Computed values

At the transition-state theory on optB88-vdW//r2SCAN+rVV10 level, aniline adsorbed on dried a-SiO2 substrate with strained Si exposed at the surface and free OH at 1.4 groups/nm² (A = 1.45 nm², P = 10 Pa) (remark: not checked against measurements; one patch of a glass that a learned potential made; the slab has a lower form) shows a log10(equilibrium coverage) of the molecularly adsorbed species at 250 °C, as a fraction of sites and with reactions neglected of 0.0.